DFT results

[DFT-LDA] monoclinic AgCuP2Rb4 (space group #8) (remark: doubtful: it includes the strain energy of another functional's geometry): energy of formation = -0.3 eV per atom
[AM05] cubic Ba2CuS6U (space group #225) (remark: doubtful: it includes the strain energy of another functional's geometry): energy of formation = -1.3 eV per atom
[optB88-vdW] trigonal C2Sn2TiZr3 (space group #156): energy of formation = -0.8 eV per atom
[MACE-MPA-0 (machine-learned potential)] trigonal Ge2Ni2Ru5Si2 (space group #156): energy of formation = -0.2 eV per atom
[DFT (PBEsol)] CdAlCl5 (space group Immm): energy of formation = -1.2 eV per atom
[BLYP] Ta2AuNiCu2In2 (space group P-4m2) (remark: doubtful: it includes the strain energy of another functional's geometry): energy of formation = 0.2 eV per atom
[DFT-LDA] orthorhombic BMn2Ta (space group #63) (remark: doubtful: it includes the strain energy of another functional's geometry): energy of formation = -0.5 eV per atom
[r²SCAN+rVV10] monoclinic CrCuP2Se6 (space group #5): energy of formation = -0.3 eV per atom
[PET-MAD-S 1.6+D3(BJ) (machine-learned potential)] rhombohedral Al5AsB3Sb7 (space group #160): energy of formation = 0.1 eV per atom
[HSE06 hybrid DFT] monoclinic Ge3Hf3O18Y4 (space group #8) (remark: doubtful: it includes the strain energy of another functional's geometry): energy of formation = -3.0 eV per atom
[AM05] WSn4C5 (space group P3m1) (remark: doubtful: it includes the strain energy of another functional's geometry): energy of formation = 0.9 eV per atom
[WC] tetragonal Fe2Mn5Ni3 (space group #123) (remark: doubtful: it includes the strain energy of another functional's geometry): energy of formation = 0.1 eV per atom